compound, space group, system, theory, remark, result
short-circuited WSi2(110)/wurtzite Al0.86Sc0.14N(0001)/WSi2(110) capacitor, -, "8 cation planes thick, ordered alloy with zigzag chains of the rarer cation, tetragonal WSi2 strained to fit the film, abrupt single-domain model", HSE06 band edges on the r2SCAN+rVV10 line-up, this method missed its lab check; the electrode is strained by up to 7.7%; an electrode reconstructed, n-type SBH (polarization away from the interface) 1.96 eV; electron barrier Φ_e at the interface with positive bound polarization charge 2.39 eV; hole barrier Φ_h at the interface with negative bound polarization charge 2.99 eV; hole barrier Φ_h at the interface with positive bound polarization charge 2.56 eV
"aqueous conversion of [La(C6H6O7)(H2O)7]⁺ (capped square antiprismatic, singlet, ligand bound by 2 carboxyl O, protonated at alcohol O and carboxyl O) to [La(C6H6O7)(H2O)5]⁺ (dodecahedral, singlet, ligand bound by 1 alcohol OH and 2 carboxyl O, protonated at carboxyl O and coordinated alcohol O)", -, "balanced by liquid water; ligand, in any protonation state: citrate", LC-ωPBE-D3(BJ)/SMD//B3LYP-D4 with no outer waters, not checked against measurements, ΔG⦵ at 25 °C -29.5 kJ mol⁻¹
amorphous 2:1:3 indium-gallium-zinc oxide, -, "In atom (bonded to 6 O; 2.60 Å from the defect) at interstitial H (charge -1; as a hydroxyl; nearest metals Zn at 2.4 Å, Ga at 2.4 Å, In at 2.6 Å, In at 2.8 Å and Zn at 3.0 Å)", HSE06 on r2SCAN geometries, "such values missed their lab check, which had only other elements; a learned potential made the glass; metals trap two of the electrons, and in HSE06 such forms are almost never as stable as charge +1", ¹¹⁵In NMR quadrupolar coupling parameter C_Q -176 MHz
GaInO4Zn, No. 10, "pair made of a substitutional Sn impurity at the In site and an O self-interstitial, cation-ordered model, 6-fold O-coordinated In site, mean neighbour distance 2.19 Å, spin moment 1 μB at charge 0 and 0 μB at charge -1", DFT-HSE06, "one charge is never the lowest (negative U); it has rearranged away from the named sites; the pair isn't bound at some charges; the carrier changes its orbital on the way; one vibration describes it poorly; such barriers missed their lab check, and real ones can be far lower", "electron capture barrier E_b (classical, CCD, initial charge state q = 0) 0.34 eV; Marcus barrier for electron capture in charge state 0 0.08 eV"
"NH2/NH-terminated β-Si3N4(0001) (6.0 NH2 nm⁻², 6.0 NH nm⁻²)", -, "band of the C-O stretch of CO bonded to Ru (the higher in wavenumber of 2 such; one mode per cell) at the reacting site after the step Ru(chd)(CO)3 → Ru(chd)(CO)2* + CO (chd = 1,3-cyclohexadiene), slab model with a cell area of 1.5 nm²", rev-vdW-DF2, the product may have lower forms, mean length of the bonds involved in the stretch 1.169 Å
cubic BAs, F-43m, "As on B's site next to C on As's site, charge -1, atom: As with 1 C at 2.16 Å and 3 As at 2.45 to 2.47 Å, part of the defect", r2SCAN ΔSCF, "such values missed their lab check; one k-point can split like atoms by about 0.3 eV; less sure, as charge may have moved towards the hole", As 3d core-level shift relative to the perfect crystal -0.70 eV; final-state contribution to the As 3d core-level shift relative to the perfect crystal -0.46 eV
a 5-layer stack of InSe in AbbA BccB AbbA CaaC AbbA stacking, -, "sites lettered from the bottom, anions in capitals", r2SCAN+rVV10, not checked against measurements, "difference in mean electrostatic potential at the atomic sites (layer 2 minus layer 1, counted from the bottom) 12.1 mV; transferred electron density Δn from layer 1 (lower) to layer 2 (upper) 0.22 ×10¹² cm⁻²; difference in mean electrostatic potential at the atomic sites (layer 3 minus layer 2, counted from the bottom) 2.8 mV; transferred electron density Δn from layer 2 (lower) to layer 3 (upper) -0.34 ×10¹² cm⁻²; difference in mean electrostatic potential at the atomic sites (layer 4 minus layer 3, counted from the bottom) 0.7 mV; transferred electron density Δn from layer 3 (lower) to layer 4 (upper) -0.31 ×10¹² cm⁻²"
α-cristobalite SiO2(101) with 4.9 single silanols per nm², -, "band of the Si-O stretch of OH bonded to Si and Zn (one mode per cell) at the reacting site before the step Zn-O-H* + Hf(NMe2)4 → Zn-O-Hf(NMe2)3* + HNMe2 (earlier: ZnMe2 binds at O-H and loses Me as CH4, then H2O replaces the grafted group's Me with OH, releasing CH4), 1.6 nm² cell", rev-vdW-DF2, -, mean length of the bonds involved in the stretch 1.672 Å